InBr [#63] | DFT (r2SCAN) | mass density 4.97 g/cc | energy relative to competing phases -25 meV/atom | E_coh 2.63 eV/atom; vs experimental value: density 4.98 g/cm³
ReZn [#187] | isotropic Eliashberg theory in r2SCAN | isotropic Eliashberg T_c (r2SCAN) 5.7 K
CsNaB2Se6 [#1] | DFT (r2SCAN) | optical dielectric constant calculated with r2SCAN 4.65
PbSn2 [#141] | DFT (r2SCAN) | magnetization M 0.00 μB per atom